Computed values

At the r²SCAN+rVV10 + harmonic transition-state theory on rescaled rev-vdW-DF2 geometries and vibrations level, inward transport of atomic nitrogen at the silicon-terminated (112) facet of WSi2 in its tetragonal form (most weakly bound atom of a 9.7 atoms/nm² N adlayer (8 per cell), the rest remaining adsorbed, from its most stable subsurface site within 2.15 Å of the surface to its most stable site at a depth of 2.15–4.3 Å) (remark: not checked against measurements; the layer reconstructs the surface, and other reconstructions may be lower) shows a log₁₀(k/s⁻¹) at 200 °C of -22.7, a log₁₀(k/s⁻¹) at 300 °C of -16.4 and a log₁₀(k/s⁻¹) at 400 °C of -12.1.
At the BEEF-vdW + harmonic transition-state theory on rescaled rev-vdW-DF2 geometries and vibrations level, outward hopping of C at the Al termination of Al3Ti(110) (carbon at 1.4 atoms per nm², moving from its lowest energy minimum at depths of 2.15 to 5 Å to its lowest at depths up to 2.15 Å) (remark: not checked against measurements; a whole plane shifted sideways, so it may depend on the slab's size) shows a log₁₀(k/s⁻¹) at 200 °C of -5.9, a log₁₀(k/s⁻¹) at 300 °C of -2.5 and a log₁₀(k/s⁻¹) at 400 °C of -0.2.
At the transition-state theory on r²SCAN+rVV10 level, the reaction Al-O + NH3 → Al-NH2 + H-O of one molecule with one Al-O bond in amorphous phase of Al2SiO5 (one bond selected for low ETS, r = 1.7 Å, CN(attacked Al) = 4 O, CN(leaving O) = 2 Al, θ(Al–O–Al) = 126°) (remark: not checked against measurements; a learned potential made the glass; other bonds change too; the search is unsure in glasses with a metal; includes the molecule's move from another atom, where it may react more easily; the attacked bond doesn't fully break; no tunnelling or back reaction) shows a log₁₀ of the elementary-step rate constant in s⁻¹ once the molecule has reached the bond, at 400 °C of 8.6 and a log₁₀ of the elementary-step rate constant in s⁻¹ once the molecule has reached the bond, at 900 °C of 10.6.
At the rev-vdW-DF2 + harmonic transition-state theory level, H diffusion toward the bulk at the (100) face of Ni in its ferromagnetic state (hydrogen coverage 1.8 nm⁻², from the most favorable site at most 2.15 Å beneath the surface to the most favorable one 2.15–4.3 Å beneath it, neglecting quantum tunneling) (remark: this method missed its lab check) shows a log₁₀(k/s⁻¹) at 200 °C of 8.7, a log₁₀(k/s⁻¹) at 300 °C of 9.5 and a log₁₀(k/s⁻¹) at 400 °C of 10.0.
At the BEEF-vdW + harmonic transition-state theory on rescaled rev-vdW-DF2 geometries and vibrations level, inward diffusion of carbon at the Si-terminated (011) face of RhSi with the MnP structure (b < a < c, 1.3 × 10¹⁴ cm⁻² C, initial state the most stable surface site, final state the most stable site up to 2.15 Å deep) (remark: not checked against measurements; a lower route may have been missed) shows a log₁₀(k/s⁻¹) at 200 °C of -3.2, a log₁₀(k/s⁻¹) at 300 °C of -0.4 and a log₁₀(k/s⁻¹) at 400 °C of 1.6.
According to BEEF-vdW + harmonic transition-state theory on rescaled rev-vdW-DF2 geometries and vibrations, N diffusing outward at the Mo/Si-terminated (110) surface of MoSi2 in its tetragonal form (N coverage 9.3 atoms/nm² (5 per cell), most weakly bound atom moving from its most stable subsurface site (depth ≤ 2.15 Å) to its most stable surface site, the rest staying adsorbed) (remark: not checked against measurements; the layer reconstructs the surface, and other reconstructions may be lower; a whole plane shifted sideways, so it may depend on the slab's size) has a log₁₀(k/s⁻¹) at 200 °C of -6.9, a log₁₀(k/s⁻¹) at 300 °C of -3.4 and a log₁₀(k/s⁻¹) at 400 °C of -1.0.
At the transition-state theory on r²SCAN+rVV10 level, the reaction Si-O + H2 → Si-H + H-O of one molecule with one Si-O bond in amorphous phase of Hf2Si2O5N2 (bond length 1.61 Å, one bond selected for a low transition-state energy, attacked Si (CN: 3 O, 1 N), leaving O (CN: 1 Si, 1 Hf) at 97° to the Si–O bond) (remark: not checked against measurements; a learned potential made the glass; other bonds change too; the search is unsure in glasses with a metal; includes the molecule's move from another atom, where it may react more easily; the attacked bond doesn't fully break; a higher saddle may lie on the way; no tunnelling or back reaction) shows a log₁₀ of the elementary-step rate constant in s⁻¹ once the molecule has reached the bond, at 400 °C of 7.8 and a log₁₀ of the elementary-step rate constant in s⁻¹ once the molecule has reached the bond, at 900 °C of 10.2.
At the transition-state theory on r²SCAN+rVV10 level, the reaction Si-H + CH3OH → Si-OCH3 + H2 of one molecule with one Si-H bond in hydrogenated amorphous silicon carbide (SiC:H) with 42% H (modelled as Si40C44H60) (at one 1.49 Å bond picked as typical, with the attacked Si bonded to 1 H and 3 C, and the leaving H to 1 Si) (remark: not checked against measurements; the glass is a bond-switching model; may be several orders of magnitude too high; no tunnelling or back reaction) shows a log₁₀ of the elementary-step rate constant in s⁻¹ once the molecule has reached the bond, at 25 °C of -17.6 and a reaction rate per bond at 25 °C in equilibrium with a gas reservoir at 1 bar (log10 of the value in s⁻¹) of -37.6.
At the transition-state theory on r²SCAN+rVV10 level, the reaction Si-N + H2S → Si-SH + H-N of one molecule with one Si-N bond in a-SiOCN containing 11 at.% H (Si40O40N18C10H14 cell) (for a single 1.75 Å bond selected for a low-lying final state, target Si attached to 2 O and 2 N, leaving N 3-fold coordinated by Si at 125° and 126° to the bond) (remark: not checked against measurements; the glass is a bond-switching model; may be several orders of magnitude too high; no tunnelling or back reaction) shows a log₁₀ of the elementary-step rate constant in s⁻¹ once the molecule has reached the bond, at 25 °C of -16.3 and a reaction rate per bond at 25 °C in equilibrium with a gas reservoir at 1 bar (log10 of the value in s⁻¹) of -16.4.
According to r²SCAN+rVV10 + harmonic transition-state theory on rescaled rev-vdW-DF2 geometries and vibrations, near-surface C diffusion into the Al-terminated NiAl(100) slab (C at 1.5 at./nm², from its strongest binding site on the surface to its strongest within 2.15 Å below it) (remark: not checked against measurements; the saddle leads to a state with a displaced host atom) has a log₁₀(k/s⁻¹) at 200 °C of -13.4, a log₁₀(k/s⁻¹) at 300 °C of -8.7 and a log₁₀(k/s⁻¹) at 400 °C of -5.4.
At the transition-state theory on r²SCAN+rVV10 level, the reaction Si-H + H2 → Si-H + H2 of one molecule with one Si-H bond in amorphous SiCN:H dielectric whose H atomic fraction is 21% (represented by Si46N32C26H28) (reactive Si–H bond of 1.46 Å, one chosen for a low product, attacked Si bound to 1 H, 2 N, 1 C, leaving H bound to 1 Si) (remark: not checked against measurements; the glass is a bond-switching model; other bonds change too; this glass's gap and easiest reactions may be those of defects; no tunnelling or back reaction) shows a log₁₀ of the elementary-step rate constant in s⁻¹ once the molecule has reached the bond, at 400 °C of -9.4, a reaction rate per bond at 400 °C in equilibrium with a gas reservoir at 1 bar (log10 of the value in s⁻¹) of -11.3, a log₁₀ of the elementary-step rate constant in s⁻¹ once the molecule has reached the bond, at 900 °C of -1.7 and a reaction rate per bond at 900 °C in equilibrium with a gas reservoir at 1 bar (log10 of the value in s⁻¹) of -3.7.
At the r²SCAN+rVV10 + harmonic transition-state theory on rescaled rev-vdW-DF2 geometries and vibrations level, out-diffusion of H at the ferromagnetically ordered Co(0001) surface (most weakly bound H of a 14.7 atoms/nm² adlayer (7 per cell), others left on the surface, from its most stable site ≤2.15 Å deep to the most stable surface site, no tunneling) (remark: not checked against measurements; the saddle leads to a state with another adatom moved) shows a log₁₀(k/s⁻¹) at 200 °C of 9.6, a log₁₀(k/s⁻¹) at 300 °C of 10.2 and a log₁₀(k/s⁻¹) at 400 °C of 10.6.
According to RPBE + harmonic transition-state theory on rescaled rev-vdW-DF2 geometries and vibrations, outward hopping of C at the Al termination of Al3Ta(110) (carbon at 1.4 atoms per nm², moving from its lowest energy minimum at depths of 2.15 to 5 Å to its lowest at depths up to 2.15 Å) (remark: not checked against measurements; a whole plane shifted sideways, so it may depend on the slab's size; a lower route may have been missed) has a log₁₀(k/s⁻¹) at 200 °C of -9.8, a log₁₀(k/s⁻¹) at 300 °C of -5.8 and a log₁₀(k/s⁻¹) at 400 °C of -3.0.
According to BEEF-vdW + harmonic transition-state theory on rescaled rev-vdW-DF2 geometries and vibrations, fluorine in-diffusion at Nb(110) (fluorine at 1.6 atoms per nm², moving from its lowest energy minimum at depths up to 2.15 Å to its lowest at depths of 2.15 to 4.3 Å) (remark: not checked against measurements; a lower minimum on the outer side makes the barrier from there higher; almost no barrier, so only a formal rate) has a log₁₀(k/s⁻¹) at 200 °C of 12.7, a log₁₀(k/s⁻¹) at 300 °C of 12.7 and a log₁₀(k/s⁻¹) at 400 °C of 12.7.
At the RPBE + harmonic transition-state theory on rescaled rev-vdW-DF2 geometries and vibrations level, fluorine in-diffusion at Mo(100) (F overlayer of areal density 10.1 nm⁻² (8 atoms per cell), most weakly held atom penetrating from its optimal site on the surface to its optimal site no more than 2.15 Å beneath it, remainder left adsorbed) (remark: not checked against measurements; a lower route may have been missed; the saddle leads to a state with another adatom moved) shows a log₁₀(k/s⁻¹) at 200 °C of -33.3, a log₁₀(k/s⁻¹) at 300 °C of -25.2 and a log₁₀(k/s⁻¹) at 400 °C of -19.6.
At the rev-vdW-DF2 + harmonic transition-state theory level, inward diffusion of F at the Pd(111) surface (1.7 F atoms/nm², from its most stable site on the surface to that 2.15 to 4.3 Å deep) (remark: not checked against measurements; the saddle leads to a state with a displaced host atom) shows a log₁₀(k/s⁻¹) at 200 °C of -28.4, a log₁₀(k/s⁻¹) at 300 °C of -21.4 and a log₁₀(k/s⁻¹) at 400 °C of -16.4.
According to rev-vdW-DF2 + harmonic transition-state theory, H migration toward the surface in the Si/Ti-terminated C54-TiSi2(131) slab (axes a < b < c, 1.4 H atoms/nm², from its most stable site up to 2.15 Å deep to that on the surface, no tunneling) (remark: not checked against measurements) has a log₁₀(k/s⁻¹) at 200 °C of 11.6, a log₁₀(k/s⁻¹) at 300 °C of 11.9 and a log₁₀(k/s⁻¹) at 400 °C of 12.1.
According to transition-state theory on r²SCAN+rVV10, the reaction Si-O + NH3 → Si-NH2 + H-O of one molecule with one Si-O bond in amorphous HfSiO4 (at one 1.59 Å bond picked for a low product, with the attacked Si bonded to 4 O, and the leaving O to 1 Si and 1 Hf at an angle of 103° to the bond) (remark: not checked against measurements; a learned potential made the glass; may be several orders of magnitude too high; the search is unsure in glasses with a metal; the highest of 2 saddles; no tunnelling or back reaction) has a log₁₀ of the elementary-step rate constant in s⁻¹ once the molecule has reached the bond, at 25 °C of -2.3 and a reaction rate per bond at 25 °C in equilibrium with a gas reservoir at 1 bar (log10 of the value in s⁻¹) of -5.4.
According to r²SCAN+rVV10 + harmonic transition-state theory on rescaled rev-vdW-DF2 geometries and vibrations, hydrogen diffusion from below toward the Pt(111) surface (most weakly bound H of a 10.6 atoms/nm² adlayer (5 per cell), others left on the surface, from its most stable site ≤2.15 Å deep to the most stable surface site, no tunneling) (remark: not checked against measurements) has a log₁₀(k/s⁻¹) at 200 °C of 11.3, a log₁₀(k/s⁻¹) at 300 °C of 11.6 and a log₁₀(k/s⁻¹) at 400 °C of 11.8.
According to RPBE + harmonic transition-state theory on rescaled rev-vdW-DF2 geometries and vibrations, sulfur diffusion from below toward the Ta(110) surface (sulfur at 1.6 atoms per nm², moving from its lowest energy minimum at depths of 2.15 to 4.3 Å to its lowest at depths up to 2.15 Å) (remark: not checked against measurements; the saddle leads to a state with a displaced host atom) has a log₁₀(k/s⁻¹) at 200 °C of -3.5, a log₁₀(k/s⁻¹) at 300 °C of -0.6 and a log₁₀(k/s⁻¹) at 400 °C of 1.4.
According to r²SCAN+rVV10 + harmonic transition-state theory on rescaled rev-vdW-DF2 geometries and vibrations, sulfur ingress at the stepped (211) face of rhodium (S at 1.4 at./nm², from its strongest binding site on the surface to its strongest within 2.15 Å below it) (remark: not checked against measurements; the slab may have a lower magnetic state; rough, as the saddle is mainly a motion of other atoms; the saddle leads to a state with a displaced host atom) has a log₁₀(k/s⁻¹) at 200 °C of -18.7, a log₁₀(k/s⁻¹) at 300 °C of -13.3 and a log₁₀(k/s⁻¹) at 400 °C of -9.5.
At the BEEF-vdW + harmonic transition-state theory on rescaled rev-vdW-DF2 geometries and vibrations level, F out-diffusion at the Al-terminated θ-CuAl2(001) surface (F coverage 5.5 atoms/nm² (4 per cell), most weakly bound atom moving from its most stable subsurface site (depth ≤ 2.15 Å) to its most stable surface site, the rest staying adsorbed) (remark: not checked against measurements; the saddle leads to a state with another adatom moved) shows a log₁₀(k/s⁻¹) at 200 °C of 8.2, a log₁₀(k/s⁻¹) at 300 °C of 9.0 and a log₁₀(k/s⁻¹) at 400 °C of 9.6.
At the rev-vdW-DF2 + harmonic transition-state theory level, near-surface F diffusion into the Si-terminated PtSi(011) slab (b < a < c, 1.3 × 10¹⁴ cm⁻² F, initial state the most stable surface site, final state the most stable site up to 2.37 Å deep) (remark: not checked against measurements; the saddle leads to a state with a displaced host atom) shows a log₁₀(k/s⁻¹) at 200 °C of -33.6, a log₁₀(k/s⁻¹) at 300 °C of -25.6 and a log₁₀(k/s⁻¹) at 400 °C of -19.9.
According to r²SCAN+rVV10 + harmonic transition-state theory on rescaled rev-vdW-DF2 geometries and vibrations, outward diffusion of H at the Ru(10-10) surface (the most weakly bound atom of an adsorbed layer of 14.4 H atoms/nm² (10 per cell), with the others left on the surface, from its most stable site up to 2.15 Å deep to that on the surface, no tunneling) (remark: not checked against measurements; the saddle leads to a state with another adatom moved) has a log₁₀(k/s⁻¹) at 200 °C of 8.4, a log₁₀(k/s⁻¹) at 300 °C of 9.2 and a log₁₀(k/s⁻¹) at 400 °C of 9.8.